Computed values

reaction HCOOH* → HCO* + OH* on Ir(111) precovered with 2.5 Me-amd per nm², 1.61 nm² cell, Me-amd: N,N'-dimethylacetamidinate | optB88-vdW//rev-vdW-DF2 (remark: not checked against measurements) | reaction energy (each species adsorbed separately) 0.22 eV
gold (111) surface, bare before adsorption, with 20.6 × 10¹⁴ Cl atoms/cm² adsorbed, reaction Cl(g) → Cl(surface), simulation cell with a 0.87 nm² cross-section parallel to the surface | r2SCAN+rVV10 (remark: this method missed its lab check; a lower structure may exist; a rebuilt layer, which a real surface needn't reach) | mean reaction energy (from zero up to this coverage) -2.06 eV
O vacancy near the SiO2/4H-SiC(11-20) interface, 5.0 Å into the amorphous SiO2 from interface 1, total charge 0, reaction: Si-Si + H2 → Si-H + H-Si | RPBE (remark: one path at one site in one model; not checked against measurements) | forward barrier 2.09 eV | reverse barrier 2.56 eV | reaction energy (final less initial state) -0.46 eV
HfZrO4 (space group Pc), La on Zr's site next to Ti on Hf's site, polar orthorhombic phase, Hf and Zr in alternate (001) planes, charge -2, spin 1/2, about C1 symmetry, nucleus: Hf with 7 O at 2.05 to 2.27 Å, 3.56 Å from the atom with the most spin | DD-PBE0 on HSE06 geometries (remark: hardly checked against measurements for such a metal; the isotropic part lacks core polarization) | isotropic ¹⁷⁷Hf hyperfine coupling a 5.83 MHz | axial ¹⁷⁷Hf hyperfine coupling b (A∥ = a + 2b) 0.36 MHz
non-crystalline In–Ga–Zn oxide with [In]:[Ga]:[Zn] = 10:1:1, O atom (bonded to 4 In at 2.25 to 2.40 Å), defect-free, melt-quenched sample 6 | r2SCAN with semicore states (remark: such values missed their lab check; a learned potential made the glass) | quadrupole coupling C_Q of ¹⁷O -3.08 MHz
splitting of surface-bound SiI2OC(CH3)(CHC(CH3)(O)) into acac* and SiI2* on the Co/Si-terminated (110) facet of CoSi2, acac: acetylacetonate | harmonic transition-state theory on optB88-vdW//rev-vdW-DF2 (remark: the same calculation in rev-vdW-DF2 missed its lab check on barriers) | log10 of the forward rate constant in s⁻¹ (200 °C) 7.9 | log10 of the forward rate constant in s⁻¹ (300 °C) 8.6 | log10 of the forward rate constant in s⁻¹ (400 °C) 9.2
amorphous SiO2 with 4.1 OH per nm², etch step (*O)2SiF2 + SF4(g) → (*O)SiF3 + *OSF3 (SF4 breaking the Si-O back bond; once the site has reacted with 1 HF), at the Si that starts bonded to F at 1.57, F at 1.58, O at 1.59 and O at 1.61 Å, whose 1.61 Å bond breaks, 1.45 nm² cell | RPBE//r2SCAN+rVV10 (remark: not checked against measurements; one patch of a glass that a learned potential made; one site of one small amorphous model; the surface is metastable, as it has a lower form) | adsorption energy before reaction (negative if bound) 0.02 eV | reaction energy (from the separated reactants to the product) 0.29 eV | reaction energy (from the separated reactants to the product, at the best site found) -0.13 eV
ZrB2 (zirconium diboride) (space group P6/mmm, no. 191), interstitial niobium diffusion | r2SCAN (remark: not checked against measurements) | migration barrier (within the (001) plane) 1.41 eV | migration barrier (in all three dimensions) 1.51 eV | energy of the true interstitial above the lowest form, where it takes a host atom's site 0.49 eV | migration barrier as a true interstitial, never resting on a host atom's site 0.92 eV
MgZnO2 (Pmc21) with Sb on 3.12% of the Mg sites (6.6×10²⁰ cm⁻³), ordered alloy, periodic array of neutral dopants, at the undoped r2SCAN lattice, no spin-orbit coupling | TASK on r2SCAN geometries (remark: not checked against measurements) | calculated mean energy of the impurity band in the gap (above the valence band edge) 0.79 eV | calculated bottom of the impurity band in the gap (above the valence band edge) 0.75 eV | calculated top of the impurity band in the gap (above the valence band edge) 0.81 eV | filling of the impurity band in the gap 100 % | share on Sb of the impurity band in the gap 23 % | share on Sb's neighbors of the impurity band in the gap 58 %
gas-phase conversion of SiH3N(CH3)2 to SiH3NHC(CH3)3 via protonolysis by (CH3)3CNH2 with release of HN(CH3)2 | ωB97X-D3(BJ) | Si-N distance (new bond in the first product) 1.72 Å | Si-N Mayer bond order (new bond in the first product) 1.12 | Hirshfeld charge on the Si in the first product 0.33 e | H-N distance (new bond in the second product) 1.01 Å | H-N Mayer bond order (new bond in the second product) 0.98
five-coordinate site of ScF3(100), reaction Sc(PEt3)2* + 3 F* → Sc vacancy + ScF3(PEt3)2(g) at a top Sc atom (originally bonded to 5 F), simulation cell with a 1.62 nm² cross-section parallel to the surface | HSE06-D3(BJ)//r2SCAN+rVV10 (remark: not checked against measurements; a state may be metastable; includes a rearrangement of the surface; the vacancy's form may be peculiar to r2SCAN+rVV10) | desorption energy of the etch product 4.53 eV
reaction Rh(EtCp)(chd)* → Rh(cyclo[CH2CHCHCHCHCH])(EtCp)* + H* on Rh(211) precovered with 1.1 (EtCp) per nm², 1.78 nm² cell, chd: 1,3-cyclohexadiene | harmonic transition-state theory on rev-vdW-DF2 (remark: this method missed its lab check on clean surfaces' barriers; an adsorbate's ring lies on the surface, and has nearly left its metal; may be too fast, as any rise to the separated fragments isn't counted) | log10 of the forward rate constant in s⁻¹ (200 °C) 8.8 | log10 of the forward rate constant in s⁻¹ (300 °C) 9.6 | log10 of the forward rate constant in s⁻¹ (400 °C) 10.2
single Cr adatom at an A step (with a square microfacet) of Ru(0001) | RPBE (remark: the same calculation in r2SCAN+rVV10 missed its lab check on metal adatoms; functionals disagree on its spin) | adsorption energy at the step's foot, from the free atom (negative if bound) -3.554 eV
niobium nitride Nb4N3 (space group I4/mmm, no. 139), scandium diffusion via vacancies, occupying the Nb lattice site, associated with a missing Nb atom | r2SCAN | Bader charge of Sc (in the lowest state) 1.68 e | magnetic moment of Sc (in the lowest state) 0 μB | relaxation volume (in the lowest state) -2.1 Å³ | shortest Sc-N distance (in the lowest state) 2.16 Å
clean monoclinic HfO2(-111), reaction InMe3 → InMe2* + Me* (dissociative adsorption), calculated in a cell of 1.31 square nanometers | r2SCAN+rVV10 (remark: the saddle may be that of another motion; charges from the smooth valence density) | total Bader charge of the atoms that came from the gas (at the transition state) 0.13 e
TS1 for Sn–O cleavage by HCl in the SnO2 cluster model SnF3-OSn(OH)3 in aqueous solution, 3 further explicit waters, etchant at 1 mol/L, its parts already together, a path on which the metal first binds the new group; at this point: Sn-Cl forms | ωB97M-V/SMD//B3LYP-D4 | Sn-O Wiberg bond order (bond to the leaving group) 0.42 | intrinsic atomic orbital charge on the central Sn 2.11 e | intrinsic atomic orbital charge on the leaving O -0.84 e | Sn-Cl Wiberg bond order (forming bond) 0.09
SiH3CH3* → SiH2CH3* + H* on the Si-terminated TaSi2(10-12) surface with 7.9 CH3/nm² preadsorbed, 1.53 nm² of surface per periodic cell | r2SCAN+rVV10//rev-vdW-DF2 (remark: the same calculation in rev-vdW-DF2 missed its lab check on clean surfaces' barriers; the surface itself rearranges; the layer rearranges into a lower form than its reference; an adsorbed state may be short-lived; the layer has a lower arrangement that the search missed; counts from the reactant's rearranged layer; the top may be too high, as its layer is in a higher form than the reactant's; only an estimate, as no saddle converged) | activation barrier from the adsorbed reactant 0.19 eV
zinc-blende boron phosphide (space group F-43m, no. 216), boron-site gallium, charge-neutral | r2SCAN + T-matrix (remark: not checked against measurements) | lowest resonant phonon-scattering frequency (sharp or broad, from the scattering phase shifts) 4.9 THz
chemisorbed Cl on ferromagnetic Ni(111), most favorable site, 2.1 Cl atoms nm⁻² | rev-vdW-DF2 | largest displacement of a host atom 0.07 Å | strain energy of the host lattice 0.07 eV
Si vacancy (V_Si) near the Al2O3/4H-SiC(0001) interface, interface 1 between Al2O3 and the Si face, (0001), of 4H-SiC, site 0.8 Å into the 4H-SiC, bonded to 3 C and 1 O | HSE06 (remark: one site in one model; a broken-symmetry spin state; this method missed its lab check) | isotropic C-13 hyperfine coupling of the atom with the most spin (charge state -1) 109.4 MHz
Al(Me-amd)Cl2* on mixed Al/Co-terminated CoAl(110), Me-amd: N,N'-dimethylacetamidinate | r2SCAN+rVV10//rev-vdW-DF2 (remark: the same calculation in rev-vdW-DF2 missed its lab check on binding energies; the slab's lower magnetic state isn't used) | harmonic free energy of adsorption at 10 Pa (400 °C) -0.09 eV
SrZrO3 (perovskite, 8 f.u.) with 1 In-for-Zr and 1 Ta-for-Zr substitutions, stress-free P-1 structure, most stable ordering found, pseudocubic frame with a ≤ b ≤ c | PBEsol on r2SCAN+rVV10 geometries (remark: not checked against measurements) | mean Born effective charge of Sr along a 2.46 e | mean Born effective charge of Sr along b 2.51 e | mean Born effective charge of Sr along c 2.54 e | mean Born effective charge of Zr along a 5.89 e | mean Born effective charge of Zr along b 5.88 e | mean Born effective charge of Zr along c 5.92 e
amorphous In-Ga oxide (In:Ga = 3:1), O atom (neighbours Ga at 1.93 Å (which has 4 O), In at 2.20 Å (5 O), In at 2.37 Å (5 O), In at 2.42 Å (6 O); 3.18 Å from the defect) at an O vacancy (charge 0; the missing O was bonded to 2 In and 2 Ga; nearest metals Ga at 1.7 Å, In at 2.3 Å, Ga at 2.4 Å, In at 2.5 Å and Ga at 3.5 Å) | LAK ΔSCF on r2SCAN geometries (remark: not checked against measurements; a learned potential made the glass; the structure isn't a minimum in HSE06; it may ionize in a larger cell) | core-level O 1s binding-energy shift (relative to its element's mean in the defect-free film) 0.64 eV
a shorted capacitor of polar (Pca21) HfO2 (001) between Mo(110) electrodes, 8 cation planes thick, bcc Mo strained to fit the film, abrupt single-domain model, polarization counted from cubic fluorite, with 1/2 N added for each outermost cation at its top interface, polarized toward the top interface | PBEsol on r2SCAN+rVV10 geometries (remark: the same calculation in HSE06 missed its lab check) | electron barrier (interface that the polarization points away from) 1.61 eV | electron barrier (interface that the polarization points toward) 1.58 eV | hole barrier (interface that the polarization points away from) 2.76 eV | hole barrier (interface that the polarization points toward) 2.78 eV